Computed values

Task: estimate the PBEsol+DMFT result for tetragonal CaCo2Si2 [I4/mmm] ((001) plane strained biaxially by -1.2%).
Answer: largest lasting moment of a d shell in the paramagnet 0.073 μB, largest instantaneous moment of a d shell 1.343 μB and mass enhancement of the quasiparticles 1.197

Q: What does PBEsol+DMFT give for TaNi [P4/nmm]?
A: The largest lasting moment of a d shell in the paramagnet is 0.000 μB, the largest instantaneous moment of a d shell is 1.041 μB and the mass enhancement of the quasiparticles is 1.106.

Task: estimate the PBEsol+DMFT result for tetragonal Hf3VPt4 [I4mm].
Answer: largest lasting moment of a d shell in the paramagnet 0.965 μB, largest instantaneous moment of a d shell 2.149 μB and mass enhancement of the quasiparticles 1.326

Q: What does PBEsol+DMFT give for tetragonal RhCu [P4/mmm]?
A: The largest lasting moment of a d shell in the paramagnet is 0.304 μB, the largest instantaneous moment of a d shell is 1.267 μB and the mass enhancement of the quasiparticles is 1.382.